First-principles data

r²SCAN+rVV10 gives a surface Si atom (bonded to Si and 4 Ti, and to Ti of the adsorbate; 0.1 Å below the adsorbate-free surface's top heavy atom; one of 2 alike) beside intact adsorbed TiBr4 on bare C54-TiSi2(001) (coverage 0.64 per nm²) (remark: the thin slab distorts; the surface is metastable, as it has a lower form; partly dissociated, with a bond stretched by over 18%) a length of the Si–Si bond of 2.44 Å, a length of the shortest silicon–titanium bond of 2.55 Å, a longest Si–Ti bond of 2.80 Å and a Si–Ti(ads) bond length of 2.47 Å.